Calculated properties

According to r2SCAN, sulfur at the coincidence-lattice interface of molybdenum (110) with the tantalum-terminated (0001) face of WC-type TaN (substitution at the most open Mo site, coverage one solute per 1.05 nm², 15 and 14 surface cells matched, relative rotation 0.4°, TaN strained 1.4% and -0.7%) (remark: not checked against measurements; an idealized interface, with no sites tried inside the TaN) has an energy of the segregated solute minus that of the solute on a substitutional site in bulk Mo of -0.71 eV.

At the r2SCAN+rVV10 level, the reaction 1/2 S2(g) → S(surface) on ZrN(100) surface carrying 2.4 adsorbed sulfur atoms per nm², with no adsorbates beforehand (periodic surface cell, 0.84 nm² in area) (remark: not checked against measurements) shows a ΔEr averaged over coverage from 0 to this value of -2.53 eV and an interval-averaged reaction energy (coverage from 1.2/nm² to the current coverage) of -2.40 eV.

At the ωB97M-V/SMD//B3LYP-D4 level, the aqueous cleavage of the Ge-O bond of Ge(GeH3)3-OGeH3 (a cluster model of germanium's native oxide) by H3PO4 (3 further explicit waters, etchant at 1 mol/L, associative path) (remark: this method missed its lab check) shows a G(reactant complex) − G(separated reactants) at 25 °C of 7.5 kJ/mol, a ΔG_TS1 relative to the sum of the isolated reactants (Ge–O bond making, T = 25 °C) of 52.1 kJ/mol, a Gibbs energy of the addition intermediate at 25 °C measured from the isolated reactants of 19.4 kJ/mol and a relative Gibbs energy of the post-reaction complex (25 °C, separated reactants as zero) of -3.1 kJ/mol.

At the RPBE on r2SCAN+rVV10 geometries level, a ferroelectric Pca2_1 Hf0.5Zr0.5O2(001) film sandwiched between Ta-terminated TaC(111) electrodes under short-circuit conditions (8 cation planes thick, ordered alloy, rock-salt TaC strained to fit the film, abrupt single-domain model, polarization counted from cubic fluorite, polarized from bottom to top, with one O moved from the film's outermost layer into the electrode at the bottom interface, one per 79 Å², neutral cell) (remark: the same calculation in r2SCAN+rVV10 missed its lab check) shows an energy to transfer that O atom into the electrode of 6.94 eV.

At the RPBE on rescaled r2SCAN geometries level, the substitutional Si-Cl pair (both on Mo sites) in Mo in Im-3m, no. 229 (supercell of 108 sites, pair distance 3.01 Å, ideal sites 3.15 Å apart, 4 shared host neighbours) (remark: the same calculation in r2SCAN missed its lab check on indium's pairs in Cu and Ag; may not be converged with the k-mesh) shows an E_bind (> 0 attractive, < 0 repulsive) of -0.031 eV.

According to RPBE, Ir transport along the (10-11)/[1-210] symmetric tilt grain boundary in hexagonal close-packed Ru (remark: the same calculation in r2SCAN missed its lab check) has an energy change on segregation from the lowest-energy site in bulk Ru (negative if energetically favourable) of -0.01 eV.

At the ωB97M-V/SMD//B3LYP-D4 level, the first transition state in the aqueous cleavage of the Si-N bond of Si(OSiH3)3-NHSiH3 (a cluster model of silicon oxynitride) by F⁻ with NH4⁺ (3 further explicit waters, etchant at 1 mol/L, its parts already together, associative path; at this point: Si-F forms) shows a Wiberg bond order between the central Si and the leaving N of 0.76, an IAO atomic charge at the Si centre of 1.85 e, an IAO partial charge of the leaving nitrogen atom of -1.17 e and a Wiberg index of the developing Si···F bond of 0.16.

According to r2SCAN, a Ga atom (bonded to 4 O; 3.85 Å from the defect) at an O vacancy holding one H (charge -1; as H on metal; the missing O was bonded to 1 In and 2 Ga; nearest metals In at 1.9 Å, Ga at 2.0 Å, Ga at 2.8 Å, Ga at 3.5 Å and Ga at 3.6 Å) in amorphous In-Ga-O with In:Ga = 1:5 (remark: not checked against measurements; a learned potential made the glass; it may ionize in a larger cell; metals trap two of the electrons, and in HSE06 such forms are almost never as stable as charge +1; without the cell's charged background, about 0.2 eV higher per unit of positive charge; with the core hole its sign may differ) has an initial-state chemical shift of the Ga 1s binding energy from its mean in the defect-free film of -0.24 eV and an initial-state gallium 1s core-electron binding energy minus that of the same atom without the defect of -0.04 eV.

At the HSE06-D3(BJ)//r2SCAN+rVV10 level, the etch step (*Si)2SiBr2 + HBr(g) → (*Si)SiBr3 + *SiH (HBr breaking the Si-Si back bond; once the site has reacted with 1 HBr) on H-covered Si(111) with one adatom bound to each topmost Si (simulation box with 1.15 nm² in-plane area) (remark: r2SCAN+rVV10 missed its lab check on barriers; other bonds change too) shows an energy barrier from the adsorbed reactants to the transition state of 2.01 eV, an energy of the transition state with respect to the infinitely separated reactants of 1.71 eV, a reverse barrier height of 0.40 eV and an overall activation energy (maximum energy increase from any state to any subsequent state) of 2.01 eV.

At the HISS level, interstitial F near the interface of amorphous HfO2 on amorphous InGaZn4O7 (1.9 Å into the amorphous HfO2 from interface 1, bonded to 3 Hf at charge +1, bonded to 4 Hf at charge -1) (remark: one site in one model; shallow levels aren't counted; includes a wider rearrangement of the stack; the defect moves or rebonds away from this site) shows a q(EF = E_VBM), a-InGaZn4O7 of 1 e and a most stable charge state when EF lies at the CBM of a-InGaZn4O7 of -1 e.

According to HISS + one-dimensional multiphonon theory with HSE06 coupling, the fluorine-aluminum pair (F_i–Al_Ga) in ZnGaInO4 in P2/m, no. 10 (ordered cations, spin moment of 1 μB in the 0 charge state and 0 μB in the -1 charge state) (remark: the carrier changes its orbital on the way; from an extrapolated curve; near or past the s-wave limit, so it only shows fast capture; such values missed their lab check badly, and real capture can be far faster) has a σp(T = 300 K) for direct multiphonon capture of a hole at a defect of charge -1 of 1.3e-12 cm².

According to a mean-field microkinetic model on rev-vdW-DF2 (worse than guessing on published processes), thermal ALD of rhodium on the (211) surface of Rh from (methylcyclopentadienyl)(1,3-cyclohexadiene)rhodium and then H2 (doses: 10 Pa for 2 s then 100 Pa for 10 s, with 5 s purges, chd: 1,3-cyclohexadiene) (remark: this model missed its lab check; every site acts as a step edge in the model; the precursor already loosens a ligand as it lands; the model has no sink for the precursor's carbon, so any that stays limits growth; by-products leave only because the model's crowding weakens their binding; self-limited growth) has a net Rh loading per cycle at T = 100 °C of 3.3 atoms/nm².